First-principles data

[PBEsol] Ba2TiTaO6 (P4/mmm) (remark: without LO-TO splitting): top zone-centre optical mode = 689 cm⁻¹